crystal & space group & functional & result \\
\hline
tetragonal CsSnIBr$_2$ & P4/mmm & r2SCAN+rVV10 & in-plane (ab) hole effective mass 0.063 m₀; effective mass of holes in the c direction 0.030 m₀ \\
triclinic C$_{34}$H$_{30}$N$_4$O$_{12}$ & P-1 & r2SCAN+rVV10 & effective hole mass 10° away from the [1−10] direction 4.4 m₀; effective hole mass 13° away from the [110] direction 15 m₀ \\
trigonal CdRhIO$_6$ & P-31c & r2SCAN & in-plane (ab) hole effective mass 3.9 m₀; effective mass of holes in the c direction 6.3 m₀ \\
orthorhombic InSiP$_3$ & Pnma & r2SCAN & effective mass of holes in the c direction 0.32 m₀; m$_h$* (∥ a) 0.80 m₀; m$_h$* (∥ b) 1.4 m₀ \\
monoclinic BaZnB$_2$O$_5$ & C2 & r2SCAN & effective hole mass 3° away from the [10−1] direction 2.3 m₀; m$_h$* (∥ b) 2.7 m₀; effective hole mass 20° away from the [101] direction 23 m₀ \\
monoclinic Rb$_2$CeBr$_8$ & C2/m & r2SCAN+rVV10 & m$_h$* (∥ b) 0.79 m₀; effective mass of holes at 17° to the c-axis 5.9 m₀; effective mass of holes at 17° to the bc-plane normal 17 m₀ \\
monoclinic SnTeS$_4$ & P2/m & r2SCAN+rVV10 & effective hole mass along a direction 12° from the a axis 0.45 m₀; m$_h$* (∥ b) 0.60 m₀; m$_h$ at 12° to the (001) plane normal 2.0 m₀ \\
monoclinic Tl$_4$VBr$_7$ & C2/m & r2SCAN+U+rVV10 & m$_h$ at 9° to the (001) plane normal 0.94 m₀; m$_h$* (∥ b) 1.0 m₀; effective hole mass along a direction 9° from the a axis 1.7 m₀ \\